At the r2SCAN level, a Ga atom (bonded to 4 O; 2.82 Å from the defect) at an O vacancy holding two H (charge 0; as two H on metals; the missing O was bonded to 2 In, 1 Ga and 1 Zn; nearest metals Ga at 1.7 Å, Zn at 2.0 Å, In at 2.2 Å, In at 2.6 Å and Zn at 3.3 Å) in non-crystalline InGaZnO4 formed by cooling at 3 kelvin per picosecond (remark: such values missed their lab check; a learned potential made the glass) shows a quadrupole coupling C_Q of ⁷¹Ga of -16.8 MHz and a field-gradient asymmetry η of 0.88.